Computed values

The band of the umbrella of CH3 bonded to three Mo (one mode per cell) at the reacting site after the step AlMe3 → AlMe2* + Me* on bare Mo(110) (1.1 nm² cell) was studied in GGA-PBEsol (remark: not checked against measurements; the product may have lower forms), where its infrared intensity per cell for polarization perpendicular to the surface equals 5.9 km/mol. The band of the C-H stretch of CH bonded to two C and Ru (mixed with the antisymmetric C-H stretch of CH3 bonded to C; one mode per cell) at the reacting site after the step O-H* + Ru(EtCp)(dmpd) → O-Ru(dmpd)* + EtCpH (dmpd = 2,4-dimethylpentadienyl) on Q³ α-cristobalite SiO₂(101) surface (4.9 SiOH nm⁻²) (slab model with a cell area of 1.6 nm²) was studied in GGA-PBEsol (remark: not checked against measurements; the product may have lower forms; rough, from few k-points), where its IR intensity per cell summed over both in-plane directions equals 7.9 km/mol. The band of the wag of NH2 bonded to Hf and Si (the 3rd highest in wavenumber of 3 such; one mode per cell) at the reacting site before the step N-HfCl3* + N2H4 → N-HfCl2(NHNH2)* + HCl (earlier: HfCl4 binds at N-H and loses Cl as HCl) on β-Si3N4(0001) with 6.0 NH2 and 6.0 NH per nm² (1.5 nm² cell) was studied in GGA-PBEsol (remark: not checked against measurements; less sure, as it couples to atoms that were held), where its infrared intensity per cell for polarization perpendicular to the surface equals 15 km/mol. The band of the Ir-C stretch of CH2 bonded to C and Ir (one mode per cell) at the reacting site after the step ZnEt2 → ZnEt* + Et* on bare iridium (111) substrate (slab model with a cell area of 1.0 nm²) was studied in r2SCAN+rVV10 (remark: not checked against measurements; noisy force constants; the product may have lower forms), where its infrared intensity per cell for polarization perpendicular to the surface equals 0.2 km/mol. The band of the O-H stretch of OH bonded to Ga (one mode per cell) at the reacting site before the step O-SiH3* + H2O → O-SiH2(OH)* + H2 (earlier: SiH3(NiPr2) binds at O-H and loses NiPr2 as HNiPr2) on amorphous InGaZnO₄ surface with 6.9 OH groups per nm² (slab model with a cell area of 1.2 nm²) was studied in r2SCAN+rVV10 (remark: not checked against measurements; one small patch, and a learned potential made the glass), where its infrared intensity per cell for polarization perpendicular to the surface equals 4.7 km/mol. Within rev-vdW-DF2, the band of the antisymmetric deformation of CH3 bonded to Si (2 modes per cell) at the reacting site after the step SiH3CH3(g) → SiH2CH3* + H* (at the two atoms of one dimer (bare Si and bare Si)) on clean Si₀.₂₅Ge₀.₇₅(001)-2×1 slab (slab model with a cell area of 2.5 nm²) (remark: not checked against measurements; the product may have lower forms) is found to have an infrared intensity per cell for polarization perpendicular to the surface of 4.1 km/mol. Within GGA-PBEsol, the band of the C-O stretch of O bonded to C and Ir (mixed with the C-C stretch of CH bonded to two C; the higher in wavenumber of 2 such; 2 modes per cell) at the reacting site after the step Si-H* + Ir(acac)3 → Si-Ir(acac)2* + Hacac on (2×1)-reconstructed Si(100) surface with each dimer atom capped by a single H (slab model with a cell area of 1.2 nm²) (remark: not checked against measurements; the product may have lower forms) is found to have an infrared intensity per cell for polarization perpendicular to the surface of 25 km/mol. The band of the bend of NH bonded to three Al (the highest in wavenumber of 3 such; one mode per cell) at the reacting site after the step N-H* + N-Hf(NH2)3* → (N)2Hf(NH2)2* + NH3 (earlier: HfCl4 binds at N-H and loses Cl as HCl, then NH3 replaces the grafted group's Cl with NH2, releasing HCl (three times)) on saturated AlN(10-10) with one Al–NH₂ bond per topmost Al and one N–H bond per topmost N (slab model with a cell area of 0.9 nm²) was studied in GGA-PBEsol (remark: not checked against measurements; the product may have lower forms; rough, from few k-points), where its IR intensity per cell summed over both in-plane directions equals 53 km/mol. Within GGA-PBEsol, the band of the symmetric Mo-O stretch of O bonded to Mo (one mode per cell) at the reacting site after the step O-H* + MoO2Cl2 → O-MoO2Cl* + HCl on 4H-SiC(0001), with one OH on each top Si atom (1.0 nm² cell) (remark: not checked against measurements; an idealized termination; the product may have lower forms; rough, from few k-points) is found to have an IR intensity per cell summed over both in-plane directions of 640 km/mol. Within GGA-PBEsol, the band of the antisymmetric C-H stretch of CH3 bonded to N (the 2nd highest in wavenumber of 3 such; 2 modes per cell) at the reacting site after the step SiMe2(NMe2)2 → SiMe2(NMe2)* + NMe2* on adsorbate-free (-111) face of monoclinic-phase HfO₂ (slab model with a cell area of 1.3 nm²) (remark: not checked against measurements; the product may have lower forms; rough, from few k-points) is found to have an IR intensity per cell summed over both in-plane directions of 67 km/mol. The band of the symmetric C-H stretch of CH2 bonded to C and three Ru (one mode per cell) at the reacting site after the step ZnEt2 → ZnEt* + Et* on bare ruthenium (0001) substrate (slab model with a cell area of 1.0 nm²) was studied in GGA-PBEsol (remark: not checked against measurements; the product may have lower forms), where its infrared intensity per cell for polarization perpendicular to the surface equals 1.5 km/mol. The band of the rock of CH3 bonded to Si (mixed with the antisymmetric Si-C stretch of CH3 bonded to Si; the 3rd highest in wavenumber of 3 such; 2 modes per cell) at the reacting site after the step SiMe3(NMe2) → SiMe3* + NMe2* on bare Ge(100), with buckled dimers (p(2×2)) (1.3 nm² cell) was studied in r2SCAN+rVV10 (remark: not checked against measurements; the product may have lower forms), where its infrared intensity per cell for polarization perpendicular to the surface equals 0.2 km/mol.